| Compound | Symmetry | System | Method | Remark | Result |
|---|---|---|---|---|---|
| SiO2 | P6322 | +1.6% uniaxial strain along [0001] | HSE06 hybrid DFT | - | average strain perpendicular to the loading direction -0.595 % |
| MgLi$_{2}$Cl$_{2}$Br$_{2}$ | Cmmm | - | MS1 | - | computed band gap 6.08 eV |
| In$_{2}$SbSe | P4/mmm | at the lattice parameters of In$_{2}$SbTe | WC | - | computed band gap 0.00 eV |
| GeSi$_{5}$ | I-4m2 | - | HSE06 hybrid DFT | - | computed band gap 1.14 eV |
| Co3RhSi8 | Pm-3m | - | DFT (PBEsol) | - | incompressibility 193 GPa |
| anti-ThCr2Si2-type Er2BiO2 | I4/mmm | - | DFT (PBEsol) | - | V/N 19.9 Å³ per atom |
| GaInSc$_{2}$S$_{6}$ | Pm | - | PET-OMat-S+D3(BJ) (machine-learned potential) | - | heat of formation -1.32 eV atom⁻¹ |
| WRb$_{3}$O$_{3}$F$_{3}$ | R3 | - | HSE06 hybrid DFT | - | theoretical density 4.641 g/cm3; mean NN distance 2.184 Å; a 6.504 Å; c lattice constant 15.97 Å; average nearest-neighbor distance at the 3-coordinate W site 1.768 Å |
| CdZn3S2Se2 | R3m | - | MACE-MPA-0+D3(BJ) (machine-learned potential) | - | incompressibility 63 GPa |
| YScSe$_{3}$ | P2$_{1}$/m | - | DFT (PBEsol) | doubtful | ⟨ε$_{∞}$⟩ 8.611; orientationally averaged refractive index in the long-wavelength limit 2.934 |
| ZnAgCuSiSe$_{4}$ | I-4 | - | HISS+SOC | - | V/N 22.6 Å³ per atom |
| MoP$_{2}$ | Cmc2$_{1}$ | (100) plane strained biaxially by -1% | DFT (PBEsol) | - | V/N 14.2 Å³ per atom |